Simulation summary

W-site Fe next to a Se-site O in an unsupported 2H-WSe₂ monolayer by rev-vdW-DF2 (remark: not checked against measurements) -> E_bind (positive means attraction) for neutral pair from neutral constituents -0.17 eV